Simulation summary

DFT-r2SCAN gives the (010) facet of YbH2O2Cl (P2_1/m, no. 11) (film 3.5 angstroms in thickness) (remark: 4f levels left out) an ionization energy of 7.12 eV.
GAM gives the (001) facet of CdZrF6 (Fm-3m, no. 225) (film 12.7 angstroms in thickness) an ionization energy of 9.59 eV.